{"formula": "adsorbed Ni(PF3)4 on Ni–Si-terminated NiSi(010) (lattice constants ordered b < a < c)", "xc": "rev-vdW-DF2", "remark": "the surface itself rearranges", "nickel–phosphorus bond length in the adsorbate [angstrom]": 2.10, "fluorine–phosphorus bond length in the adsorbate [angstrom]": 1.58}